Simulation summary

- trigonal Ga₃N₂Sb (P3m1), (0001) plane strained biaxially by +2.25%: MS2 (remark: doubtful: the k-mesh, or the interpolation on it, may be too coarse) N(E) within ~0.2 eV of EF 0.186 states/eV per atom
- cubic MgAg₂Cd (Fm3̄m): DFT-PBEsol N(E) within ~0.2 eV of EF 0.262 states/eV per atom, average Fermi velocity 13.76 10⁵ m/s
- FeCo2Pd (P4mm): PW91 N(E) within ~0.2 eV of EF 0.855 states/eV per atom, average Fermi velocity 3.346 10⁵ m/s, spin polarisation of the electronic states near the Fermi level -63.90 %, maximum site-projected spin moment 2.848 Bohr magnetons
- Al2Pb (I4/mmm): DFT (LDA) N(E) within ~0.2 eV of EF 0.485 states/eV per atom, average Fermi velocity 11.00 10⁵ m/s
- B2 NbRu (Pm-3m): SCAN N(E) within ~0.2 eV of EF 1.520 states/eV per atom, average Fermi velocity 3.474 10⁵ m/s
- RuCo3Si4 (R3), +1% biaxial strain in the (0001) plane: DFT (LDA) N(E) within ~0.2 eV of EF 0.719 states/eV per atom, spin polarisation of the electronic states near the Fermi level -11.89 %, maximum site-projected spin moment 0.097 Bohr magnetons
- cubic Mo₆PbSn (Pm3̄): WC N(E) within ~0.2 eV of EF 0.623 states/eV per atom
- tetragonal VWO₅ (I4mm): DFT-PBE N(E) within ~0.2 eV of EF 0.318 states/eV per atom
- cubic LiYCu₄ (F4̄3m), -0.75% uniaxial strain parallel to [110]: DFT-r2SCAN N(E) within ~0.2 eV of EF 0.589 states/eV per atom
- θ-TaN (P-6m2): revPBE N(E) within ~0.2 eV of EF 0.034 states/eV per atom
- AgIn (P3m1), -0.8% uniaxial strain along [0001]: DFT (LDA) (remark: doubtful) N(E) within ~0.2 eV of EF 0.330 states/eV per atom
- Au2Sn5 (I4/mmm), at 8 GPa: TPSS N(E) within ~0.2 eV of EF 0.471 states/eV per atom
- trigonal Cu₃Co₂Ni (P3̄m1): optB86b-vdW N(E) within ~0.2 eV of EF 1.039 states/eV per atom, spin polarisation of the electronic states near the Fermi level -74.82 %, maximum site-projected spin moment 1.456 Bohr magnetons
- SrRuNO2 (P4/mmm): DFT-r2SCAN N(E) within ~0.2 eV of EF 0.423 states/eV per atom, spin polarisation of the electronic states near the Fermi level -39.84 %, maximum site-projected spin moment 0.621 Bohr magnetons
- trigonal MnFe₂ (P3̄m1), (0001) plane strained biaxially by -3%: DFT-r2SCAN N(E) within ~0.2 eV of EF 1.538 states/eV per atom, average Fermi velocity 3.073 10⁵ m/s, total energy per atom referenced to zero strain 44.85 meV/atom, average of the two in-plane principal stresses (tension taken as positive) -24.88 GPa
- orthorhombic TaNb₂C₃ (Immm), (001) plane strained biaxially by +1%: DFT (LDA) N(E) within ~0.2 eV of EF 0.333 states/eV per atom, total energy per atom referenced to zero strain 4.596 meV/atom, average of the two in-plane principal stresses (tension taken as positive) 6.701 GPa
- TiAgAl2 (R3m): BLYP N(E) within ~0.2 eV of EF 0.759 states/eV per atom, average Fermi velocity 2.798 10⁵ m/s
- trigonal Pt₂CuAl₆ (P3̄m1), external pressure of 6 GPa: DFT-PBEsol N(E) within ~0.2 eV of EF 0.330 states/eV per atom
- hexagonal PbGe (P6₃mc), (112̄0) plane strained biaxially by -0.75%: rVV10 N(E) within ~0.2 eV of EF 0.233 states/eV per atom, average Fermi velocity 4.853 10⁵ m/s, total energy per atom referenced to zero strain 0.884 meV/atom, average of the two in-plane principal stresses (tension taken as positive) -0.504 GPa
- cubic dicobalt phosphide (Fm3̄m), (001) plane strained biaxially by +1.5%: DFT (LDA) N(E) within ~0.2 eV of EF 0.537 states/eV per atom, average Fermi velocity 4.754 10⁵ m/s, total energy per atom referenced to zero strain 8.149 meV/atom, average of the two in-plane principal stresses (tension taken as positive) 7.744 GPa
- tetragonal NaLiAu₂ (P4/mmm), external pressure of 2 GPa: DFT-PBEsol N(E) within ~0.2 eV of EF 0.271 states/eV per atom
- orthorhombic SrCuOS (Cmcm): r2SCAN+rVV10 N(E) within ~0.2 eV of EF 0.174 states/eV per atom
- orthorhombic Hf₂SnSe₆ (Immm): DFT (LDA) N(E) within ~0.2 eV of EF 0.430 states/eV per atom
- tetragonal SrZnRuO₄ (I4mm): DFT-r2SCAN N(E) within ~0.2 eV of EF 0.462 states/eV per atom